Calculated properties

| crystal | case | theory | remark | per-cell infrared absorption intensity for light polarized normal to the surface [km/mol] |
|---|---|---|---|---|
| α-cristobalite SiO2(101) with 4.9 single silanols per nm² | band of the Si-O stretch of OH bonded to Hf and Si (one mode per cell) at the reacting site before the step O-HfBr3* + H2O → O-HfBr2(OH)* + HBr (earlier: HfBr4 binds at O-H and loses Br as HBr), 1.6 nm² cell | GGA-PBEsol | not checked against measurements; less sure, as it couples to atoms that were held | 35 |
| otherwise H-covered Si(001)-2×1 | band of the Si-Cl stretch of Cl bonded to Si (mixed with the antisymmetric Si-C stretch of C bonded to four Si; 2 modes per cell) at the reacting site after the step SiH2Cl2(g) → SiH2Cl* + Cl* (at the two atoms of one dimer (bare Si and bare C)), 2.4 nm² cell | rev-vdW-DF2 | not checked against measurements; the product may have lower forms; less sure, as it couples to atoms that were held | 20 |